Simulation summary

| Formula | Method | Signed vertical distance of In above the clean slab's top atoms [Å] | Δr(In) relative to the lattice site [Å] | Minimum In–Ni interatomic distance [Å] | Bader charge on In [e] | Shift in the total slab moment [μB] | Maximum host-atom displacement Δr<sub>max</sub> [Å] |
|---|---|---|---|---|---|---|---|
| In_Ni defect at a site 3.4 Å under the (100) surface of ferromagnetically ordered Ni | rev-vdW-DF2 | -3.39 | 0.06 | 2.53 | 0.49 | -2.2 | 0.16 |